Calculated properties

- Sn2CuSb3 [#9]: r²SCAN d_min(Sb–first shell) 2.528 angstrom, largest Sb–ligand distance in the first coordination shell 2.873 angstrom
- Rh2Cu2WMo [#44]: PBEsol electronic DOS in a window of about ±0.2 eV centered on the Fermi energy 1.028 states/eV per atom
- V3TaHf2C4 [#164]: HSE06 E_form -0.56 eV per atom
- TiCdK2O4 [#82], +3.38% shear deformation between [001] and [110]: r2SCAN+D3(BJ)-ATM strain-induced change in total energy 1.271 meV/atom, shear stress 0.706 GPa
- Sc4PdPt2Ga [R-3m], -1.5% uniaxial strain along [0001]: PBEsol+DMFT theoretical band gap Eg 0.00 eV
- MgSn2Pb2S5 [#160]: PBEsol electronic DOS in a window of about ±0.2 eV centered on the Fermi energy 0.024 states/eV per atom
- Sn2AuNi9 [#123], keeping the Ni9InSn2 lattice: PBEsol+DMFT largest local d moment surviving at long times in the paramagnet 0.299 μ_B, largest equal-time local magnetic moment of any d shell 1.022 μ_B, quasiparticle mass renormalization 1.854
- Nb2Fe2In [P4/mbm]: MACE-MPA-0 (machine-learned potential) (remark: without LO-TO splitting) highest-frequency Γ mode without LO–TO splitting 175 cm-1
- Sn4Au4SrBa [#99]: TM (remark: doubtful: the k-mesh, or the interpolation on it, may be too coarse) electronic DOS in a window of about ±0.2 eV centered on the Fermi energy 0.472 states/eV per atom
- CoRuSi4 [#166]: r²SCAN lattice parameter a 3.776 angstrom, unit-cell edge length c 39.80 angstrom, D_calc 5.521 g/cc, mean nearest-neighbour (NN) spacing 2.331 angstrom
- CdZn4Se3Te2 [Cm]: B3PW91 theoretical Eg^dir 1.895 eV
- Al2Ni [#12], biaxially strained by +0.75% in the (100) plane: PBEsol electronic DOS in a window of about ±0.2 eV centered on the Fermi energy 0.414 states/eV per atom, strain-induced change in total energy 0.988 meV/atom, mean in-plane stress (negative in compression) 1.701 GPa